At the r²SCAN level, monoclinic Hf5ZrAl2N2 [#8] (remark: doubtful: it includes the strain energy of another functional's geometry) shows a heat of formation of -1.09 eV per atom.